DFT results

LAK predicts that HgMg₂Zn₂STe₄ (P1, triclinic) (on the lattice of HgZn2Cd2STe4) has a computed smallest direct gap of 1.602 eV.